First-principles data

Task: estimate the r2SCAN+rVV10 result for C2H5ClN4 (space group P21/c).
Answer: energy above hull 291 meV/atom, cohesive energy 4.08 eV/atom and density 1.57 g/cm³